unmodified α-MoO3(010) surface, ligand transfer O* + CF4 → O-CF3* + F*, which hands F to a top Mo atom (originally bonded to 6 O), 1.29 nm² surface cell by RPBE//r2SCAN+rVV10 (remark: not checked against measurements; the slab may be too thin) => adsorption energy before reaction (negative if bound) 0.29 eV, reaction energy (from the separated reactants to the product) 1.32 eV
Si(111)-Cl surface with 5.2 nm⁻² of additional adsorbed Cl on top of one Cl per top Si atom, 1.15 nm² surface cell by r2SCAN+rVV10 (remark: a rebuilt layer, which a real surface needn't reach) => mean Bader charge before the modification (lifted surface Si bonded to 1 Cl of the added atoms) 0.71 e, mean Bader charge after the modification (lifted surface Si bonded to 1 Cl of the added atoms) 1.52 e
dissociative electron ionisation of an isolated RhOBr molecule giving neutral RhO, Br⁺ and 2 outgoing electrons by PBE0-D3(BJ)//ωB97X-D3(BJ) (remark: not checked against measurements) => thermochemical threshold energy at 0 K 14.56 eV
dimerized Si0.5Ge0.5(100)-(2×1) with all dimer atoms singly capped by hydrogen, etch step (*Ge)(*GeH)(*Si)Si(OH) + H2O(g) → (*Ge)(*Si)Si(OH)2 + *GeH2 (H2O breaking the Si-Ge dimer bond), 1.22 nm² surface cell, reaction at Si breaking its 2.46 Å bond, initial-state bond distances 1.66 Å (O), 2.36 Å (Si), 2.40 Å (Ge) and 2.46 Å (Ge) by r2SCAN+rVV10 (remark: one random arrangement of the alloy) => length of the new Si-O bond in the product 1.65 Å, length of the new Ge-H bond in the product 1.53 Å
reaction Al(iPr-amd)* → Al* + iPr-amd* on Co(0001), iPr-amd: N,N'-diisopropylacetamidinate by harmonic transition-state theory on optB88-vdW//rev-vdW-DF2 (remark: the same calculation in rev-vdW-DF2 missed its lab check on barriers; DFT didn't follow the whole path) => log10 of the forward rate constant in s⁻¹ (200 °C) -4.6, log10 of the forward rate constant in s⁻¹ (300 °C) -1.9, log10 of the forward rate constant in s⁻¹ (400 °C) 0.0, log10 of the backward rate constant in s⁻¹ (300 °C, per site at unit coverages) 9.4
OH-terminated α-cristobalite SiO2(101), 4.9 single SiOH/nm², reaction O-SiMe3* + BCl3 → O-BCl2* + SiMe3Cl (inhibitor's displacement; following O-H* + SiMe3(NMe2) → O-SiMe3* + HNMe2; the grafted Si is bonded to one O of the surface), 1.63 nm² surface cell by RPBE//r2SCAN+rVV10 (remark: not checked against measurements) => activation barrier (from the adsorbed state) 2.29 eV, transition-state energy (relative to the separated reactants) 2.65 eV, reverse barrier (from the adsorbed products) 2.79 eV, overall barrier (largest rise from any state to a later one, desorption included) 2.65 eV
the gas-phase ion-pair formation e⁻ + Y(vinyl)Cl2 → YCl2⁺ + C2H3⁻ + e⁻ by CCSD(T)//ωB97X-D3(BJ) (remark: not checked against measurements) => thermochemical threshold energy at 0 K 9.51 eV
gas-phase reaction Si(OCH3)3(CH2CH2CH3) + B(OH)(OSiH3)2 → Si(OCH3)2(CH2CH2CH3)(OB(OSiH3)2) + CH3OH, second reactant: a molecular model of boron's hydroxyl; surface modeled: silica by transition-state theory with Eckart tunneling on PW6B95-D3(BJ)//ωB97X-D3(BJ) (remark: not checked against measurements) => log10 of the rate constant in cm³ molecule⁻¹ s⁻¹ (100 °C, high-pressure limit) -28.9, log10 of the rate constant in cm³ molecule⁻¹ s⁻¹ (200 °C, high-pressure limit) -26.4, log10 of the rate constant in cm³ molecule⁻¹ s⁻¹ (300 °C, high-pressure limit) -24.7, log10 of the rate constant in cm³ molecule⁻¹ s⁻¹ (400 °C, high-pressure limit) -23.5
gas-phase dissociation SiMe2(OEt) → SiMe2 + OEt by B2GP-PLYP-D3(BJ)//ωB97X-D3(BJ) (remark: not checked against measurements; a structure keeps a stray imaginary mode) => bond dissociation energy at 0 K 3.82 eV
In-Ga-Zn oxide (amorphous, 2:2:1 metal atomic ratio), O atom (bonded to 2 In and 2 Zn; 2.95 Å from the defect) at interstitial H (charge +1; as a hydroxyl; nearest metals Ga at 2.3 Å, Ga at 2.5 Å, Ga at 2.5 Å, In at 2.6 Å and Zn at 3.0 Å) by r2SCAN meta-GGA (remark: such values missed their lab check; a learned potential made the glass) => quadrupole coupling C_Q of ¹⁷O -2.67 MHz, field-gradient asymmetry η 0.34
alpha-Al2O3 [R-3c, #167], substitutional molybdenum impurity at the aluminum site by HSE06 hybrid DFT => distance from the Mo atom to its nearest neighbour, O (charge +3) 1.81 Å, displacement of the Mo atom from the lattice site (charge +3) 0.01 Å, distance from the Mo atom to its nearest neighbour, O (charge +2) 1.82 Å, displacement of the Mo atom from the lattice site (charge +2) 0.04 Å, distance from the Mo atom to its nearest neighbour, O (charge +1) 1.95 Å, displacement of the Mo atom from the lattice site (charge +1) 0.01 Å
aqueous cleavage of the Si-O bond of Si(CH3)3-OSi(OH)3 (a cluster model of a silylated oxide or low-k film) by H2O2 (keeping its O-O bond), extra explicit waters: 3, etchant: 1 M, mechanism: associative by LC-ωPBE-D3(BJ)/SMD//B3LYP-D4 (remark: this method missed its lab check) => Gibbs energy barrier at 25 °C (largest rise from the reactants or any minimum reached first) 140.8 kJ/mol, log10 of the Eyring rate per bond in s⁻¹ (25 °C, 1 mol/L of etchant) -11.9